First-principles data

| Formula | Symmetry | System | Method | Result |
|---|---|---|---|---|
| trigonal Mo3KN4 | P-3m1, #164 | - | r²SCAN | average volume per atom 11.1 Å3/atom |
| tetragonal zinc carbodiimide | I-42d, #122 | (110) surface plane | r2SCAN+rVV10 | surface energy per unit area 0.53 J/m2 |